{"compound": "LaY5Nb2O14", "space_group": "C2/m, #12", "method": "SevenNet-0 (machine-learned potential)", "mean atomic volume [Å^3/atom]": 13.7}